formula & space group & theory & B0 [GPa] \\
\hline
MgZnBr4 & P21/c & DFT (r2SCAN) & 15 \\
La3Pd6Ga2 & Im-3m & DFT (r2SCAN) & 78 \\